Computed values

compound & space group & case & theory & result \\
\hline
(110) PdLi$_2$Sb surface & F$\bar{4}$3m & PdLi2Sb termination above PdLi2Sb & DFT (r2SCAN) & Δz of surface Li (positive away from the slab center) -0.02 Å; Δz of surface Sb (positive away from the slab center) 0.13 Å; Δz of surface Pd (positive away from the slab center) -0.34 Å \\
(001) La$_6$P$_5$F surface & C2/m & a half layer of P$_2$F termination above 3 La & r²SCAN+rVV10 & Δz of surface P (positive away from the slab center) -0.25 Å; Δz of surface F (positive away from the slab center) -0.85 Å \\
Cu3(AsO4)2 & P-1 & (100) surface, ending in half a plane of Cu over O, O, Cu, O and As & DFT (r2SCAN) & Δz of surface Cu (positive away from the slab center) -0.99 Å \\
(001) InPt$_5$P surface & P4/mmm & a half layer of P termination above 2 Pt & DFT (r2SCAN) & Δz of surface P (positive away from the slab center) -0.41 Å \\
calcium arsenide (Ca$_3$As$_2$) & P$\bar{3}$m1 & (10$\bar{1}$0) slab, a half layer of Ca termination above CaAs & r²SCAN+rVV10 & Δz of surface Ca (positive away from the slab center) -0.59 Å \\
(211) CrYB$_4$ surface & Pbam & CrYB4 termination above CrYB4 & DFT (r2SCAN) & Δz of surface Y (positive away from the slab center) 0.09 Å; Δz of surface Cr (positive away from the slab center) -0.07 Å \\
(110) Mg$_6$Ge$_2$Si surface & Immm & 3 Mg termination above Ge$_2$Si & DFT (r2SCAN) & Δz of surface Mg (positive away from the slab center) -0.18 Å \\
(0001) SnZnBa surface & P6$_3$/mmc & a half layer of Ba termination above ZnSn & DFT (r2SCAN) & Δz of surface Ba (positive away from the slab center) -0.45 Å \\
CaP7 & P21/c & (10-2) surface, ending in CaP over 2 P & DFT (r2SCAN) & Δz of surface Ca (positive away from the slab center) -0.29 Å; Δz of surface P (positive away from the slab center) -0.02 Å \\
(10$\bar{1}$) Sr$_3$Cu$_3$P$_4$O$_{16}$ surface & C2/c & SrO termination above O, P, O, O, Cu, O, PO, O, O, SrCu, O, O, PO, O, Cu, O, O, P, O, SrO, SrO, O, P, O, O, Cu, O and O & DFT (r2SCAN) & Δz of surface Sr (positive away from the slab center) -0.31 Å; Δz of surface O (positive away from the slab center) 0.01 Å \\
(10$\bar{1}$) V$_2$ZnSrO$_7$ surface & P2$_1$/c & O termination above ZnO and VO & DFT (r2SCAN) & Δz of surface O (positive away from the slab center) -0.05 Å \\
(110) Co$_2$LiGe surface & Fm$\bar{3}$m & Co2LiGe termination above Co2LiGe & DFT (r2SCAN) & Δz of surface Co (positive away from the slab center) -0.14 Å; Δz of surface Ge (positive away from the slab center) 0.10 Å; Δz of surface Li (positive away from the slab center) 0.71 Å \\
(110) PdLaAs$_2$ surface & Cmcm & La termination above As & DFT (r2SCAN) & Δz of surface La (positive away from the slab center) -0.34 Å \\
(01$\bar{1}$2) AuCoS$_2$ surface & R$\bar{3}$m & S termination above CoAu & DFT (r2SCAN) & Δz of surface S (positive away from the slab center) -0.12 Å \\
(010) ZnHg$_2$Se$_3$ surface & Cc & Se termination above HgZnSe & r²SCAN+rVV10 & Δz of surface Se (positive away from the slab center) 0.17 Å \\
(101) α-tellurium dioxide surface & - & Te termination above O & DFT (r2SCAN) & Δz of surface Te (positive away from the slab center) -0.18 Å \\
(011) Fe$_2$SrOS$_2$ surface & Pmmn & FeS$_2$ termination above Sr & DFT (r2SCAN) & Δz of surface Fe (positive away from the slab center) -0.17 Å \\
(20$\bar{1}$) RuSc$_3$C$_4$ surface & C2/m & a half layer of Sc termination above 2 C, Sc and Ru & DFT (r2SCAN) & Δz of surface Sc (positive away from the slab center) -0.14 Å \\
platinum manganese (MnPt) & P4/mmm & (100) slab, a half layer of Mn termination above Pt & DFT (r2SCAN) & Δz of surface Mn (positive away from the slab center) -0.09 Å \\
catangasite (CTGS) & - & (10$\bar{1}$0) slab, O termination above Ca & DFT (r2SCAN) & Δz of surface O (positive away from the slab center) -0.13 Å \\
(21$\bar{3}$0) 2H-copper aluminum oxide surface & P6$_3$/mmc & CuO$_2$ termination above 2 Al & DFT (r2SCAN) & Δz of surface Cu (positive away from the slab center) -0.05 Å; Δz of surface O (positive away from the slab center) 0.00 Å \\
(011) MoCa$_5$N$_5$ surface & Pbcm & Ca termination above Ca, CaN, N, CaMo, N, N and Ca$_2$N & DFT (r2SCAN) & Δz of surface Ca (positive away from the slab center) -0.08 Å \\
SrZn2Ge2 & I4/mmm & (001) surface, ending in half a plane of Sr over Ge & DFT (r2SCAN) & Δz of surface Sr (positive away from the slab center) -0.24 Å \\
(10$\bar{1}$) MnNaF$_4$ surface & P2$_1$/c & F termination above F and NaMn & r²SCAN+U & Δz of surface F (positive away from the slab center) -0.01 Å \\
(101) Al$_4$Nb$_2$Y surface & I4/mmm & 2 Al termination above Nb & DFT (r2SCAN) & Δz of surface Al (positive away from the slab center) -0.13 Å \\
(010) CoFeO$_5$P surface & Pnma & a half layer of Co termination above O & r²SCAN+U & Δz of surface Co (positive away from the slab center) -0.51 Å \\
(001) M'-thulium tantalate surface & - & a half layer of O termination above O & DFT (r2SCAN) & Δz of surface O (positive away from the slab center) -0.19 Å \\
(100) GaCo$_2$Y$_6$ surface & Immm & Y termination above Y and Y$_2$Co$_2$Ga & DFT (r2SCAN) & Δz of surface Y (positive away from the slab center) -0.40 Å \\
(100) PdFeTeO$_6$ surface & P4$_2$nm & O termination above 2 O & DFT (r2SCAN) & Δz of surface O (positive away from the slab center) 0.06 Å \\
lead sesquioxide (Pb$_2$O$_3$) & R$\bar{3}$ & (0001) slab, Pb termination above 3 O & DFT (r2SCAN) & Δz of surface Pb (positive away from the slab center) -0.04 Å \\
(010) Fe$_3$Sr$_2$O$_3$Se$_2$ surface & Pbam & Se termination above Sr & DFT (r2SCAN) & Δz of surface Se (positive away from the slab center) 0.01 Å \\
(112) CuLaTeSe surface & P2$_1$/c & La$_2$CuTeSe termination above Se & r²SCAN+rVV10 & Δz of surface Se (positive away from the slab center) 0.24 Å; Δz of surface Cu (positive away from the slab center) -1.38 Å; Δz of surface Te (positive away from the slab center) -0.06 Å \\